First-principles data

1. InGaPAs [P3m1]: LDA formation enthalpy -0.26 eV atom⁻¹
2. WMoTe4 [C2/m], +1.6% [001] uniaxial strain: rev-vdW-DF2 calculated electronic band gap 0.72 eV
3. NbWO4 [Pmn2_1], under +4.5% shear between [100] and [001]: r2SCAN D(E) averaged from about 0.4 eV below to about 0.4 eV above EF 0.392 states/eV per atom, E(ε) − E(0) 8.678 meV per atom, tangential stress 5.392 GPa
4. ScB2N3 [R32]: r²SCAN+D3(BJ) ρ 2.653 g/cm^3, mean NN distance 1.547 Å, unit-cell edge length a 4.562 Å, c 22.62 Å, mean bond length between the Sc site and its 3 nearest neighbours 1.917 Å
5. InAlPSb [Pm]: PBE (remark: doubtful: it includes the strain energy of another functional's geometry) formation enthalpy -0.20 eV atom⁻¹
6. TiNb2MoCo8 [P-4m2], biaxial ε∥ = -1%, (100) plane: PBE D(E) averaged from about 0.4 eV below to about 0.4 eV above EF 1.561 states/eV per atom, spin polarization near the Fermi level -11.77 %, largest single-site spin moment (m_max) 0.539 Bohr magnetons, E(ε) − E(0) 3.551 meV per atom, avg. in-plane stress (+ = tension) -4.258 GPa
7. ScGaAlInO6 [R3]: HSE06 calculated minimum vertical band gap 5.085 eV
8. GeC7 [P-43m], biaxial ε∥ = -0.5%, (001) plane: r2SCAN mean atomic volume 7.1 Å^3/atom